## CoNi₅Si₃ (No. 38)
MACE-MPA-0 (machine-learned potential) results
incompressibility: 194 GPa